Simulation summary

* intermediate of the gas-phase oxidative addition Ru(CH3)Cp(CO) + CH4 → RuH(CH3)2Cp(CO), S = 0, new bonds formed and old bonds not yet broken: ωB97M-V//ωB97X-D3(BJ) (remark: not checked against measurements) relative enthalpy at 298 K (vs. separated reactants) -22.7 kJ mol⁻¹
* α-quartz SiO2(0001) slab with a geminal hydroxyl coverage of 9.7 OH/nm², ordered monolayer of the aminosilane C11H19NSi (O-H* + R-SiMe2(NMe2) → O-SiMe2R* + HNMe2, R = benzyl), surface density 1.95 molecules per nm², 2 in each cell: optB88-vdW on rev-vdW-DF2 geometries (remark: this kind of calculation missed its lab check; such changes were mostly too negative) WF shift vs. uncoated substrate (flat-band vacuum-level step) -0.67 eV
* CuAu-I ordered In0.5Ga0.5As (space group P-4m2), Ta substitutional on Ga (Ta_Ga), spin magnetic moments of 0 and 1 μB in charge states +2 and +1, respectively: HISS (remark: such values missed their lab check) PL band width W(0 K) for electron capture by the +2 state 0.14 eV
* amorphous In-Ga-Zn oxide (In:Ga:Zn = 2:1:2), O atom (bonded to 2 Ga and 1 Zn; 3.50 Å from the defect) at interstitial H (charge -1; as a hydroxyl; nearest metals Ga at 2.3 Å, Ga at 2.5 Å, Ga at 2.6 Å, Zn at 2.6 Å and In at 2.6 Å): r2SCAN (remark: such values missed their lab check; a learned potential made the glass; metals trap two of the electrons, and in HSE06 such forms are almost never as stable as charge +1; includes a lasting rearrangement of the glass) C_Q(¹⁷O) 4.32 MHz, EFG asymmetry parameter η 0.88